DFT results

According to r2SCAN+rVV10, AuNaS2 (C2/m, monoclinic) has a heat of formation of -0.58 eV per atom.
At the r2SCAN level, TaZnCsTe4 (I-4, tetragonal) shows a heat of formation of -0.67 eV per atom.
At the HSE06 level, ScKO2 (R-3m, rhombohedral) shows a heat of formation of -2.86 eV per atom.
At the r2SCAN+rVV10 level, Rb3Tl5 (C2/c) shows a heat of formation of -0.13 eV per atom.
According to r2SCAN, Co2VB (Pnma, orthorhombic) has a heat of formation of -0.31 eV per atom.
At the r2SCAN level, FeCuAl3 (P3m1) shows a heat of formation of -0.21 eV per atom.
According to r2SCAN+rVV10, Al3Zn2Sb3Se2 (Imm2, orthorhombic) has a heat of formation of -0.45 eV per atom.
At the r2SCAN+rVV10 level, V2O5 (Pnma, orthorhombic) shows a heat of formation of -2.48 eV per atom. As measured, V2O5 (Pmmn) has a formation enthalpy of -1600 kJ/mol (298 K).
At the rev-vdW-DF2 level, Mg5Sb2Te2 (P-3m1) shows a heat of formation of -0.58 eV per atom.
At the r2SCAN level, D022 Al3Hf (I4/mmm, tetragonal) shows a heat of formation of -0.42 eV per atom.
According to r2SCAN+rVV10, Sn2CdBr6 (C2/m, monoclinic) has a heat of formation of -0.90 eV per atom.
According to r2SCAN+rVV10, LiBr3·2H2O (P1, triclinic) has a heat of formation of -0.99 eV per atom.
At the r2SCAN+rVV10 level, ZrCu2Br6 (P-3, trigonal) shows a heat of formation of -1.00 eV per atom.
According to r2SCAN, BaRb2S2 (P-3m1, trigonal) has a heat of formation of -1.62 eV per atom.
At the r2SCAN+rVV10 level, KBH4 (P3m1) shows a heat of formation of -0.43 eV per atom. Experiment gives KBH4 (Fm-3m) a formation enthalpy of -227.4 kJ/mol, or -0.3928 eV/atom (298 K).
According to r2SCAN, LiAs3O4Cl2 (P1) has a heat of formation of -1.34 eV per atom.
At the r2SCAN level, Tl2BiF5 (C2) shows a heat of formation of -2.22 eV per atom.
At the r2SCAN level, RbNaBaH4 (I4mm) shows a heat of formation of -0.43 eV per atom.
According to PBEsol, Na3LiBe2F8 (C2/c) has a heat of formation of -3.02 eV per atom.
At the HSE06 level, AlBiBa2O6 (Fm-3m, cubic) shows a heat of formation of -2.24 eV per atom.
According to r2SCAN+rVV10, SrN2O6 (Pa-3, cubic) has a heat of formation of -1.23 eV per atom. Experiment gives it a formation enthalpy of -1.123 eV/atom (298 K).
At the r2SCAN level, Al6MoTi (P4/mmm, tetragonal) shows a heat of formation of -0.40 eV per atom.
At the r2SCAN level, L12 Co3Ti shows a heat of formation of -0.16 eV per atom.
At the r2SCAN level, Na3GaAl2F12 (P1) shows a heat of formation of -3.37 eV per atom.